crystal & space group & functional & result & lab value \\
\hline
RbInH4 & F-43m & r2SCAN & ρ 2.75 g/cc; E$_{coh}$ 2.17 eV per atom & - \\
Sc$_4$NaSe$_5$ & I4/m, No. 87 & r2SCAN+rVV10 & formation energy from the elements -1.8 eV per atom & - \\
IrCa$_2$H$_5$ & I4mm, No. 107 & r2SCAN & ρ 4.90 g/cc; energy relative to competing phases -59 meV atom⁻¹; E$_{coh}$ 3.59 eV per atom & IrCa2H5 (fluorite-type metal lattice, Fm-3m): density = 4.8 g/cm³ \\
1:2 ordered perovskite barium magnesium tantalate & - & the Bethe-Salpeter equation (on r2SCAN's bands, from G0W0's gap) & calculated first bright exciton energy (based on the G0W0 gap) 5.16 eV & - \\
CuAgSb$_2$S$_4$ & Pmn2$_1$, No. 31 & DD-r2SCANH with spin-orbit coupling & calculated energy gap 1.5 eV & - \\
CuTiS2 & R3m & PBEsol & ρ 4.63 g/cc; DOS at the Fermi level 0.50 per eV per atom & - \\
CeCs$_2$Br$_6$ & Fm-3m, No. 225 & r2SCAN+rVV10 & magnetization M 0.0 μ_B/atom & - \\
antifluorite diberyllium boride & - & PBEsol & magnetization M 0.0 μ_B/atom & - \\